First-principles data

Q: What does DFT-PBE give for a two-dimensional crystal of CdBr2?
A: The ionization energy is 7.29 eV.

Task: estimate the DFT-PBE result for a two-dimensional crystal of Zr2SnPtSe8 (+0.8% uniaxial strain along a shortest lattice vector).
Answer: ionization energy 5.43 eV